We ran transition-state theory on rev-vdW-DF2//r2SCAN+rVV10 on the reaction O-H* + HfCl4 → O-HfCl3* + HCl at a full inhibitor layer of (dimethylamino)trimethylsilane (bound by SiMe3(NMe2) + H* → SiC3H9* + C2H7N; 0.7 per nm²) on methylated amorphous SiO2 (a model of SiOCH), with 2.8 Si-CH3 and 1.4 OH per nm² (1.45 nm² cell, gas at 10 Pa) (remark: not checked against measurements; one patch of a glass that a learned potential made; the slab may have a lower form; with estimated vibrations) and found that its Arrhenius activation energy of the surface reaction starting from the adsorbed state at 250 °C is 0.58 eV, its common logarithm of the forward reaction rate coefficient (per second, from the adsorbed state) at 250 °C is 7.1, its log10 of the rate constant of the reverse reaction in s⁻¹ at 250 °C is 9.5, its activation energy from the local Arrhenius slope for gaseous product desorption at 250 °C is 0.23 eV, its log10(k_des/s⁻¹) of the gaseous product at 250 °C is 11.7 and its log10 of the reactive sticking probability at 250 °C is -6.5.